Calculated properties

| compound | symmetry | case | method | average displacement of first-nearest-neighbor atoms away from the defect site [Å] | largest host-atom relaxation distance [Å] |
|---|---|---|---|---|---|
| CoAg2Cu | Cm | neutral Cu vacancy (next to 5 Ag, 2 Co and 5 Cu), 24-atom cell | PBEsol | -0.039 | 0.174 |
| Ti₃HfCN₃ | P4/mmm | neutral hafnium on the titanium site (Hf_Ti) (next to 6 N), 32-atom cell | PBE | 0.024 | 0.030 |
| FeCoSi4 | R-3m | neutral Co vacancy, 24-atom cell | PBE | 0.017 | 0.072 |
| manganese gallium selenide MnGa₂Se₄ | I-42m | neutral gallium on the manganese site (Ga_Mn), 28-atom cell | PBE | -0.045 | 0.058 |
| hafnium tantalum niobium carbide HfTa₂NbC₃ | R3m | neutral tantalum-site vacancy (V_Ta) (6-fold site), 28-atom cell | PBE | 0.063 | 0.094 |
| Ga₄Al₂P₃As₃ | P3m1 | neutral phosphorus on the arsenic site (P_As) (site 3 of 3), 36-atom cell | r2SCAN | -0.064 | 0.070 |
| InAlAsSb | P3m1 | neutral indium-site vacancy (V_In) (next to 4 As), 36-atom cell | r2SCAN | -0.193 | 0.280 |
| niobium tungsten selenide NbWSe₄ | Pmmn | neutral tungsten on the niobium site (W_Nb), 24-atom cell | PBE+D3(BJ) | -0.033 | 0.051 |